Within DFT-r2SCAN, Al3 As7 Ga1 In3 in R3m is found to have an average electron effective mass of 0.08 mₑ.

CdScAsSe in R3m was studied in TPSS, where its average electron effective mass equals 0.20 mₑ.

Br6 Cs1 Li2 Sb1 in R-3 was studied in DFT-r2SCAN, where its average electron effective mass equals 0.89 mₑ.

Within DFT-HSE06, Mg6 S2 Se1 Te3 in Cm is found to have an average electron effective mass of 0.23 mₑ.

zinc hexafluorostannate in Fm-3m was studied in DFT-PBEsol, where its average electron effective mass equals 0.43 mₑ.

Within DFT-PBEsol, Be2 S3 Te1 Zn2 in Pm is found to have an average electron effective mass of 0.32 mₑ.

As1 Be1 Na1 in P-6m2 was studied in DFT-r2SCAN (remark: doubtful), where its average electron effective mass equals 0.39 mₑ.

Within DFT-r2SCAN, CdHgZn2Se4 in I-4 is found to have an average electron effective mass of 0.08 mₑ.

Hg1 Se2 Zn1 in Pmc2_1 was studied in mBJ, where its average electron effective mass equals 0.12 mₑ.

Within DFT-r2SCAN, Ag1 Au2 Rb1 Se2 in C2/m is found to have an average electron effective mass of 0.36 mₑ.

Cd1 In2 O6 Sn1 in R3 was studied in r2SCAN+D3(BJ), where its average electron effective mass equals 0.20 mₑ.

LaLu2F3At6 in Cm was studied in HSE06+D3(BJ) (remark: doubtful), where its average electron effective mass equals 0.42 mₑ.

CsRb5C2O6F2 in Pm was studied in DFT (LDA), where its average electron effective mass equals 0.53 mₑ.

Within DFT-r2SCAN, O5 S1 Sc2 Sr3 in P4/mmm (remark: doubtful) is found to have an average electron effective mass of 0.66 mₑ.

Within MGGAC, Rb2Mg2PSb in P4mm is found to have an average electron effective mass of 0.36 mₑ.

Within HISS+SOC, Al1 Cd1 In1 Te4 in I-4 is found to have an average electron effective mass of 0.18 mₑ.